r²SCAN+rVV10 predicts that an α-In2Se3 homobilayer in the AcBbA BcCaB configuration with both tetrahedrally coordinated sides at the interface (under a normal load of 4 GPa, stacking sequence read from the bottom, uppercase = anion) (remark: not checked against measurements; a layer's own planes slip at some shifts, so it may keep its form only by symmetry) has a spacing of the atomic planes bounding the van der Waals gap of 2.665 Å, a potential step (top vacuum minus bottom vacuum) of -5.3 mV, an interlayer shear mode frequency in the rigid-layer approximation of 21.2 cm^-1, a wavenumber of the rigid-layer breathing mode of 37.3 cm^-1, an electrostatic potential offset Δφ of the upper layer relative to the lower (averaged over atomic positions) of -4.2 mV and a bottom-to-top interlayer electron transfer Δn of 0.85 ×10¹² cm⁻².
optB88-vdW//rev-vdW-DF2 predicts that the reaction Cu(acac)2* → Cu(CH3C(O)CHC(CH2)O)(acac)* + H* on Al-terminated θ-CuAl2(001) precovered with 5.5 C2H5 per nm² (1.83 nm² cell, acac: acetylacetonate) (remark: the same calculation in rev-vdW-DF2 missed its lab check on clean surfaces' barriers; the surface itself rearranges; it may split as it lands; the layer rearranges into a higher form than its reference, and a lower one may exist) has a transition-state energy relative to the adsorbed reactant of 1.11 eV.
r²SCAN + Boltzmann transport with a constant relaxation time gives CaGa (#63) (structure optimized with r2SCAN, axes chosen so that b > c > a) (remark: this method missed its lab check on Hall coefficients for a constant mean free path; the lattice has imaginary phonons at 295 K in one or more functionals; so anisotropic that a polycrystal's value can lie far from the mean) an ordinary Hall coefficient R0 at 295 K in a weak field parallel to a (negative for electron-like carriers) of 7.61 ×10⁻¹⁰ m³/C, a low-field Hall coefficient R0 for H ∥ b at T = 295 K of -1.73 ×10⁻¹⁰ m³/C, a low-field ordinary Hall coefficient RH at 295 K for B ∥ c of 0.032 ×10⁻¹⁰ m³/C and a low-field ordinary Hall constant at 295 K, averaged over field directions (positive if hole-like) of 1.97 ×10⁻¹⁰ m³/C.
r²SCAN+rVV10 predicts that the reaction O-[C5H13O2Si]* + HfCp(NMe2)3 → O-Hf(C5H5)(NMe2)2* + [C5H13O2Si]NMe2* (HfCp(NMe2)3 = (cyclopentadienyl)tris(dimethylamido)hafnium) at a full inhibitor layer of trimethoxy(propyl)silane (bound by Si(nPr)(OMe)3 + H* → SiC5H13O2* + CH4O; 2.5 per nm²), less one molecule per cell, on amorphous HfO2 with 6.7 OH per nm² (1.19 nm² cell) (remark: an unconfirmed saddle; one patch of a glass that a learned potential made) has a Bader net atomic charge of the reacting O at the saddle point of -1.41 e, a Bader net atomic charge of the reacting Si at the saddle point of 3.14 e, a Bader net atomic charge of the reacting Hf at the saddle point of 2.41 e and a Bader net atomic charge of the reacting N at the saddle point of -1.51 e.
DFT-r2SCAN predicts that interstitial hydrogen close to the interface of nitridated SiO2 on the polar faces of 4H-SiC (1.0 Å into the amorphous SiO2 from interface 2, the C face, (000-1), of 4H-SiC against nitrided SiO2, bonded to 1 O at charge +1, bonded to 1 O at charge -1) (remark: one site in one model; shallow levels aren't counted; the H stays a proton, with its electrons on the stack's own atoms) has a most stable defect charge state at the valence-band edge of 4H-SiC of 1 e and an equilibrium defect charge with EF aligned to the bottom of the conduction band of 4H-SiC of -1 e.
scalar-relativistic MP2 gives an isolated pair of neutral Na and Ag atoms (lowest electronic state found, relative to the separate atoms) (remark: not checked against measurements) a pair interaction energy at an interatomic distance of 0.2 Å of 9487.7 eV, a pair interaction energy at an interatomic distance of 0.25 Å of 5827.0 eV, a pair interaction energy at an interatomic distance of 0.3 Å of 3819.0 eV, a pair interaction energy at an interatomic distance of 0.35 Å of 2650.6 eV, a pair interaction energy at an interatomic distance of 0.4 Å of 1908.5 eV and a pair interaction energy at an interatomic distance of 0.45 Å of 1383.2 eV.
DFT-r2SCAN predicts that O_i in amorphous InGaZnO4 with a low mass density of 4.75 g/cm³ (at a site where it rests at charge 0 as a peroxide ion, with O bonded to Zn at 1.96 Å, Ga at 2.13 Å, and O bonded to Zn at 2.02 Å, In at 2.16 Å) (remark: a learned potential made the glass; not checked against measurements, and a related check on crystals missed; one site in one model) has an E(0/2-) - E_VBM of 0.77 eV.
CCSD(T)-corrected RPA+rSE//r²SCAN+rVV10 predicts that CF2 adsorbed on the clean, buckled-dimer Si(100)-p(2×2) surface (intact molecule, surface coverage 0.85 nm^-2) (remark: not checked against measurements) has a binding energy to the surface (negative if bound) of -2.43 eV.
r²SCAN+rVV10 gives O on Te's site beside a vacancy of Te in the same plane in free-standing monolayer 2H-MoTe2 (remark: such values missed their lab check) an E(+/0) - E_VBM of -0.25 eV, an E_CBM - E(+/0) of 1.42 eV, a vacuum-referenced (+1/0) charge transition level of -5.33 eV, an E(0/-) - E_VBM of 0.89 eV, an E_CBM - E(0/-) of 0.28 eV and a vacuum-referenced (0/-1) charge transition level of -4.18 eV.
DFT-r2SCAN predicts that an N dangling bond (backed by two Si) with added H near the interface of nitrided SiO2 on Si(001) (distance from interface 2 into the amorphous SiO2: 2.0 Å) (remark: one site in one model; a lower structure may be missing; the same calculation in HSE06 missed its lab check) has a ΔE_rxn for passivation (ref. molecular H2, EF at Si midgap, neg. = exothermic) of -1.91 eV.
r²SCAN-D4//ωB97X-D3(BJ) gives gaseous TiCpCl2⁻ (triplet, anion of: dichloro(cyclopentadienyl)titanium) (remark: the singlet is spin-contaminated, so the true gap is probably about twice this) a singlet–triplet splitting ΔEST (singlet minus triplet, no ZPE) of 0.27 eV.
r²SCAN on HSE06 geometries gives the Fe_Ga-V_N associate in GaN (charge +2, spin 2, about Cs symmetry, nucleus: Fe with 3 N at 1.93 Å, part of the defect and with the most spin) a N↑ − N↓ in the atom's Voronoi cell of 3.670 electrons.